Computed values

With r²SCAN, we obtain for trigonal Ir2Ga3 (space group #164) a total magnetic moment per atom of 0.00 μB/atom.
Calculations on tetragonal LiGaO2 (space group #122) with HSE yield a formation energy from the elements of -2.10 eV/atom.
Calculations on tetragonal FeCo2 (space group #139) with r²SCAN yield an atomic volume of 11.2 Å^3/atom.
With r2SCAN, from the Fermi surface, we obtain for In2MoS2 (space group P63/mmc) an average unscreened plasma frequency of 6.53 eV.
With r2SCAN+rVV10, we obtain for orthorhombic Sc2Si2O7 (space group #62) a formation energy from the elements of -3.43 eV/atom.
Calculations on hexagonal TiP (space group #194) (spin-orbit: if heavy) with phonons alone in r2SCAN, at 300 K yield a phonon-limited electrical resistivity at 300 K (r2SCAN, including any spin-orbit correction) of 27.29 uOhm cm and a r2SCAN electron mean free path at 300 K, including any spin-orbit correction of 8.5 nm.
Calculations on hexagonal LiLuMo3O8 (space group #186) with r2SCAN+U yield a calculated density of 6.58 g cm⁻³ and an energy relative to competing phases of 95 meV per atom.
With r²SCAN, we obtain for trigonal CaAl2CO2 (space group #164) an electronic dielectric permittivity ε_el (r2SCAN meta-GGA) of 4.51.